First-principles data

| Compound | Space group | System | Method | Result | measured |
|---|---|---|---|---|---|
| HgCu2SiS4 | #121 | - | HSEsol | calculated minimum direct band gap 1.69 eV; ρ 5.33 g/cm³; E_hull (compound itself excluded from the hull) -30 meV/atom | HgCu2SiS4 (orthorhombic, Pmn21): density 5.2271 g/cm³ (X-ray density) |
| NaZnAs | P-6m2 | - | r2SCAN+rVV10 | net spin moment 0.0 Bohr magnetons per atom | - |
| HgTl2Se2 | #72 | - | r2SCAN+rVV10 | net spin moment 0.0 Bohr magnetons per atom | - |
| W5V5Ge2C8 | #160 | NSP calculation | DFT (r2SCAN) | mean atomic volume 11 Å³/atom | - |
| CaIn2 | P63/mmc | - | DFT (r2SCAN) | ρ 5.52 g/cm³; E_hull (compound itself excluded from the hull) -119 meV/atom; cohesive energy E_c 2.89 eV/atom; DOS(E_F) 0.12 per eV per atom | - |
| chalcopyrite copper aluminum disulfide | - | - | derived from the RPA on formation and cohesion (on PBEsol's orbitals) | formation energy per sulfur atom in the random phase approximation -2.01 eV | - |
| CuLiS | #216 | - | DFT (r2SCAN) | mean atomic volume 14 Å³/atom | - |
| ordered BiI1.5Cl1.5 | #43 | - | DFT (LDA) | ρ 5.31 g/cm³ | - |
| ordered Zr0.5Ti0.5C | #59 | - | a learned potential, on a structure that the potential relaxed and DFT didn't | mean atomic volume of the structure optimised with a machine-learned potential and not with DFT 11.48 Å³/atom; ΔE_f with both energy and relaxation from an ML potential instead of DFT -0.901 eV/atom; MLP-predicted formation energy with respect to competing phases for a structure relaxed by the MLP only, without DFT 68 meV/atom | - |
| Rb4CuSi2O7 | P-1 | - | DFT (r2SCAN) | ρ 3.68 g/cm³; E_hull (compound itself excluded from the hull) 0 meV/atom; cohesive energy E_c 4.83 eV/atom | - |
| HfEu2O4 | #139 | - | r2SCAN+rVV10 | heat of formation -3.5 eV/atom | - |
| LiNdCd2 | Fm-3m | - | DFT (r2SCAN) | bulk modulus K 46 GPa | - |
| Cr3MgO6 | #146 | - | r2SCAN+rVV10 | net spin moment 0.0 Bohr magnetons per atom | - |
| CoWI5 | Ama2 | - | r2SCAN+U+rVV10 | highest magnetic moment on any atom 2.57 μ_B; volume magnetization μ_0M 0.00 T; energy gain of the FM state over the most stable alternative spin configuration -109 meV per magnetic atom | - |
| CoVB3 | #63 | - | DFT (PBE) | ρ 5.58 g/cm³; E_hull (compound itself excluded from the hull) 338 meV/atom; cohesive energy E_c 6.11 eV/atom; DOS(E_F) 0.52 per eV per atom | - |
| CoKCsO3 | #11 | - | hybrid DFT (HSE06) | mean atomic volume 20 Å³/atom | - |
| CsSbSe2 | P21/c | - | hybrid DFT (HSE06) | calculated bandgap energy 1.9 eV | - |
| CsCr3OS3 | Cmmm | - | DFT (r2SCAN) | highest magnetic moment on any atom 2.64 μ_B; volume magnetization μ_0M 0.00 T; abs(P(E_F)) 0.0 %; energy gain of the FM state over the most stable alternative spin configuration -258 meV per magnetic atom | - |
| Mg4Mn2As2Te3 | I-4m2 | - | DFT (r2SCAN) | highest magnetic moment on any atom 4.11 μ_B; volume magnetization μ_0M 0.00 T; energy gain of the FM state over the most stable alternative spin configuration -385 meV per magnetic atom | - |
| Rh2CoSe4 | #227 | - | r2SCAN+rVV10 | ρ 7.11 g/cm³; E_hull (compound itself excluded from the hull) -5 meV/atom; cohesive energy E_c 4.39 eV/atom | - |
| CsPdF4 | Imma | - | DFT (r2SCAN) | calculated bandgap energy 0.2 eV | - |
| SrLi2SiS4 | #121 | - | HSEsol | mean atomic volume 20 Å³/atom | - |
| Na3CaTc4O12 | P-42m | double counting: following, kelvin: 600 | PBEsol+DMFT at 600 K | minimum of the magnetic-ion character at the VBM and at the CBM (DMFT, 0 if gapless or if the gap is set by a wide band) 0.0 % | - |
| NbLuRa2O6 | #166 | - | DFT (r2SCAN) | net spin moment 0.0 Bohr magnetons per atom | - |